Calculated properties

Q: What does r2SCAN+rVV10 give for a C atom (bonded to 3 H and C) of intact adsorbed EtCOOH on structurally distorted (100)-oriented cubic TaN with a bare surface (coverage 0.65 per nm²) (remark: the thin slab distorts; the surface is metastable, as it has a lower form; at best metastable, as a reacted form is lower)?
A: The shortest bond length C-H is 1.09 Å, the longest bond length C-H is 1.10 Å, the bond length C-C is 1.52 Å and the height above the adsorbate-free surface's top heavy atom is 2.7 Å.

Task: estimate the LC-ωPBE-D3(BJ)/SMD//B3LYP-D4 with no outer waters result for the aqueous conversion of [Cu(CN)2(H2O)]⁻ (T-shaped, singlet, ligand bound by 2 C) to [Cu(CN)2]⁻ (linear, singlet, ligand bound by 2 C) (balanced by liquid water; ligand, in any protonation state: cyanide) (remark: not checked against measurements).
Answer: standard Gibbs energy change at 25 °C -7.1 kJ/mol

Task: estimate the PBE0-D3(BJ)//ωB97X-D3(BJ) result for the gas-phase dissociation NbCl5(NCMe) → NbCl4(NCMe) + Cl (NCMe: acetonitrile) (remark: not checked against measurements).
Answer: bond dissociation energy at 0 K 2.84 eV

Q: What does rev-vdW-DF2 give for the band of the antisymmetric Hf-O stretch of O bonded to three Hf (the highest in wavenumber of 3 such; one mode per cell) at the reacting site before the step O-H* + (O)2HfCl2* → (O)3HfCl* + HCl (earlier: HfCl4 binds at O-H and loses Cl as HCl, then the grafted group loses Cl as HCl to another O-H; one surface proton had also moved) on hydroxylated monoclinic HfO2(001), with 7.6 bridging OH per nm² (1.1 nm² cell) (remark: such values missed their lab check in r2SCAN+rVV10)?
A: The harmonic wavenumber is 737 cm-1.

Task: estimate the r2SCAN+rVV10 result for a neutral Sb atom on As's site in clean AlAs(110) surface (1.36 nm² cell) (remark: this method missed its lab check).
Answer: segregation energy from the sixth atomic layer to the top atomic layer (negative if favourable) -0.45 eV, segregation energy from the sixth atomic layer to the second atomic layer (negative if favourable) -0.07 eV, segregation energy from the sixth atomic layer to the third atomic layer (negative if favourable) -0.09 eV and segregation energy from the sixth atomic layer to the fourth atomic layer (negative if favourable) -0.02 eV

Q: What does r2SCAN molecular dynamics give for the O primary knock-on atom (PKA) in indium gallium zinc oxide (layered, Ga/Zn-ordered structure, axes b < a < c, bonded to 3 In and 1 Zn, 182-atom cell at 0 K, kicked along [-0.12 -1 0.98], 48° from pointing at a bonded neighbour, on a line that passes 0.6 Å from the Ga atom 4.5 Å ahead, one trajectory after a recoil of 15.7 eV) (remark: may be off, as a trajectory didn't conserve energy well)?
A: The distance of the struck atom from its site (at 28.19 fs) is 2.57 Å, the distance of the struck atom from its site (at 41.06 fs) is 3.17 Å, the distance of the struck atom from its site (at 62.84 fs) is 3.67 Å, the distance of the struck atom from its site (at 93.63 fs) is 3.66 Å, the distance of the struck atom from its site (at 138.73 fs) is 3.46 Å and the distance of the struck atom from its site (at 209.39 fs) is 3.70 Å.

Task: estimate the r2SCAN+rVV10 result for Al-doped m-HfO<sub>2</sub> (P21/c), 12.5 cat% Al, with 3.12% compensating O vacancies (clamped to the polar phase's (111) plane at -2% biaxial strain, in its own lowest orientation, one quasi-random Hf28Al4O62 cell).
Answer: mean bond length of O 2.066 Å

Q: What does DFT (PBEsol) give for the band of the skeletal bend at N bonded to two C and Hf (mixed with the rock of CH3 bonded to C; the highest in wavenumber of 3 such; one mode per cell) at the reacting site after the step O-H* + Hf(NEt2)4 → O-Hf(NEt2)3* + HNEt2 on hydroxylated α-cristobalite SiO<sub>2</sub>(101) (single silanols, 4.9 OH/nm²) (1.6 nm² cell) (remark: not checked against measurements; the product may have lower forms)?
A: The infrared intensity (per cell, field normal to the surface) is 2.8 km/mol.

Q: What does scalar-relativistic r2SCAN give for a neutral Hf atom interacting with a neutral Hg atom in vacuum (lowest electronic state found, the interaction energy over the bare nuclei's repulsion) (remark: not checked against measurements)?
A: The screening function (1 Å apart) is 0.00378.

Task: estimate the transition-state theory with Eckart tunneling on ωB97M-V//ωB97X-D3(BJ) result for the silylation channel of the gas-phase ReCl<sub>5</sub> + SiH<sub>4</sub> reaction leading to Re(SiH<sub>3</sub>)Cl<sub>4</sub> + HCl (remark: not checked against measurements; strong spin-orbit coupling is left out).
Answer: log10 of the rate constant in cm³ molecule⁻¹ s⁻¹ (100 °C, high-pressure limit) -26.3, log10 of the rate constant in cm³ molecule⁻¹ s⁻¹ (200 °C, high-pressure limit) -23.4, log10 of the rate constant in cm³ molecule⁻¹ s⁻¹ (300 °C, high-pressure limit) -21.4 and log10 of the rate constant in cm³ molecule⁻¹ s⁻¹ (400 °C, high-pressure limit) -20.0

Q: What does PBE0-D3(BJ) on r2SCAN+rVV10 geometries give for the reaction Ge-Se + HF → Ge-F + H-Se of one molecule with one Ge-Se bond in amorphous GeSe2 (mean over 3 typical bonds) (remark: the same calculation in r2SCAN+rVV10 missed its lab check on reaction energies; a learned potential made the glass; at some sites it includes a lasting rearrangement of the glass)?
A: The reaction energy (from the free gas and the empty glass, negative if favourable) is 0.41 eV.

Task: estimate the transition-state theory on HSE06-D3(BJ)//r2SCAN+rVV10 with a CCSD(T) cluster correction result for the etch step (*Ge)SiH3 + H2O(g) → *GeH + SiH3(OH)(g) (H2O breaking the last Si-Ge back bond) on Ge(111) surface with each topmost Ge atom bonded to one H atom (1.25 nm² cell) (remark: r2SCAN+rVV10 missed its lab check on barriers).
Answer: log10 of the rate of crossing the barrier in s⁻¹ (from the gas at 1 Torr, per free site, 25 °C) -21.1, log10 of the rate of crossing the barrier in s⁻¹ (from the gas at 1 Torr, per free site, 250 °C) -11.5 and log10 of the rate of crossing the barrier in s⁻¹ (from the gas at 1 Torr, per free site, 600 °C) -6.3

Q: What does transition-state theory on r2SCAN+rVV10 with PBEsol's prefactor give for a single Mn atom adsorbed on the Rh(111) surface at a biaxial tensile strain of 1.5% (remark: not checked against measurements; the slab's magnetism may be an artefact)?
A: The rate per path of hopping in the easiest direction (25 °C) is 2e+10 s⁻¹ and the rate per path of hopping in the easiest direction (100 °C) is 5.2e+10 s⁻¹.

Q: What does r2SCAN on HSE06 geometries give for a substitutional Ca impurity at the Al site in w-aluminium nitride (charge +1, spin 1, about Cs symmetry, nucleus: Ca with 5 N at 2.16 to 2.85 Å, part of the defect, 2.23 Å from the atom with the most spin)?
A: The net spin on the atom (in its Voronoi cell) is 0.097 electrons.

Q: What does r2SCAN on r2SCAN+rVV10 geometries give for an O atom (in C5HCuF6O2; bonded to C and Cu; one of 2 alike) of the adsorbed product of the step Si-H* + Cu(hfac)2 → Si-Cu(hfac)* + Hhfac on H–Si(100)(2×1) with one Si–H bond per dimer atom (coverage 0.85 per nm²) (remark: the product may have lower forms)?
A: The Bader charge of O (ground state) is -1.17 e and the range of the initial-state O 1s shifts over the like atoms (highest less lowest) is 0.10 eV.

Q: What does HSE06 band edges on the r2SCAN+rVV10 line-up give for the bottom W(110) / wurtzite Al<sub>0.67</sub>Sc<sub>0.33</sub>N (0001) / top Al(111) capacitor at short circuit (8 cation planes thick, ordered alloy with zigzag chains of the rarer cation, bcc W and fcc Al strained to fit the film, abrupt single-domain model, polarized toward the top interface) (remark: this method missed its lab check)?
A: The electron barrier (interface that the polarization points away from) is 1.25 eV, the electron barrier (interface that the polarization points toward) is 1.47 eV, the hole barrier (interface that the polarization points away from) is 2.96 eV and the hole barrier (interface that the polarization points toward) is 2.74 eV.

Task: estimate the optB88-vdW//rev-vdW-DF2 result for Mo(CH<sub>2</sub>CHCH<sub>2</sub>)<sub>4</sub>(ads) → Mo(CH<sub>2</sub>CHCH<sub>2</sub>)<sub>3</sub>(ads) + CH<sub>2</sub>CHCH<sub>2</sub>(ads) on H-covered Mo(110), initial H coverage 11.4 atoms nm⁻² (1.75 nm² cell) (remark: the same calculation in rev-vdW-DF2 missed its lab check on clean surfaces' barriers; any barrier to entering the layer is left out).
Answer: energy of the transition state relative to the gas-phase reactant -0.22 eV

Q: What does HSE06 on r2SCAN geometries give for an In atom (bonded to 5 O; to 6 O without the defect; 3.96 Å from the defect) at interstitial H (charge +1; as a hydroxyl; nearest metals Ga at 2.4 Å, In at 2.6 Å, Ga at 2.7 Å, Ga at 3.1 Å and Ga at 3.2 Å) in amorphous InGaZnO_x (In/Ga/Zn molar ratio 3/2/1) (remark: such values missed their lab check, which had only other elements; a learned potential made the glass; includes a lasting rearrangement of the glass)?
A: The quadrupole coupling C_Q of ¹¹⁵In is 428 MHz.

Q: What does harmonic transition-state theory on rev-vdW-DF2 give for the reaction RuCp2* → Ru(cyclo[CCHCHCHCH])(Cp)* + H* on Ru(10-15) precovered with 8.9 NH per nm² (1.69 nm² cell) (remark: this method missed its lab check on clean surfaces' barriers; may be too fast, as any rise to the separated fragments isn't counted)?
A: The log10 of the forward rate constant in s⁻¹ (200 °C) is 7.4, the log10 of the forward rate constant in s⁻¹ (300 °C) is 8.3 and the log10 of the forward rate constant in s⁻¹ (400 °C) is 9.0.

Task: estimate the r2SCAN+rVV10//rev-vdW-DF2 result for CH<sub>3</sub> adsorbed on a CoSi<sub>2</sub>(111) slab, Si-terminated and precovered with 3.4 EtCp per nm² (1.49 nm² cell) (remark: the same calculation in rev-vdW-DF2 missed its lab check on clean surfaces; the layer has a lower arrangement that the search missed; the clean surface's cell may differ in width).
Answer: change in adsorption energy from the clean surface (positive if weaker) 0.18 eV

Q: What does hybrid DFT (HSE06) give for N on O's site next to N on O's site in MgO (Fm-3m) (charge -1, spin 1/2, about D2h symmetry, nucleus: O with 6 Mg at 2.07 to 2.11 Å, 3.02 Å from the atom with the most spin, mean of 4 alike)?
A: The isotropic ¹⁷O hyperfine coupling a is 1.08 MHz, the axial ¹⁷O hyperfine coupling b (A∥ = a + 2b) is -0.09 MHz, the quadrupole coupling eQVzz/h of ¹⁷O is 0.41 MHz, the field-gradient asymmetry η is 0.29, the net spin on the atom (in its Voronoi cell) is -0.001 electrons and the net p spin on the atom (in its PAW sphere) is -0.001 electrons.

Task: estimate the DFT (r2SCAN) result for an O atom (bonded to 1 In and 3 Zn; 2.88 Å from the defect) at an O vacancy holding one H (charge -1; as H on metal; the missing O was bonded to 2 In and 2 Zn; nearest metals Zn at 1.8 Å, In at 2.3 Å, In at 2.4 Å, Zn at 2.7 Å and Zn at 3.6 Å) in amorphous ternary oxide containing indium and zinc in a mole ratio of 1 to 5 (remark: not checked against measurements; a learned potential made the glass; it may ionize in a larger cell; metals trap two of the electrons, and in HSE06 such forms are almost never as stable as charge +1; without the cell's charged background, about 0.2 eV higher per unit of positive charge; with the core hole its sign may differ).
Answer: initial-state O 1s binding-energy shift (relative to its element's mean in the defect-free film) 0.00 eV and initial-state O 1s binding-energy shift (relative to the same atom without the defect) 0.22 eV

Q: What does DFT (r2SCAN) give for near-interface N_O in an a-HfO<sub>2</sub>/a-InGa<sub>3</sub>Zn<sub>2</sub>O<sub>8</sub> stack (1.5 Å into the amorphous InGa3Zn2O8 from interface 1, at a site bonded to 2 Ga + 1 Hf) (remark: one site in one model; a metastable level in HSE06; the glass itself may hold the carrier; the same calculation in HSE06 missed its lab check)?
A: The transition level above valence band of amorphous InGa3Zn2O8 (0/-1) is 1.18 eV.

Task: estimate the r2SCAN+rVV10 result for the reaction In-O + CH3OH → In-OCH3 + H-O of one molecule with one In-O bond in In<sub>2</sub>O<sub>3</sub> with an amorphous structure (at one 2.16 Å bond picked as typical, with the attacked In bonded to 6 O, and the leaving O to 4 In at angles of 100°, 110° and 127° to the bond) (remark: this method missed its lab check on reaction energies; a learned potential made the glass; other bonds change too; the search is unsure in glasses with a metal; the molecule falls apart with no barrier; includes a lasting rearrangement of the glass).
Answer: reaction energy (from the free gas and the empty glass, negative if favourable) 3.04 eV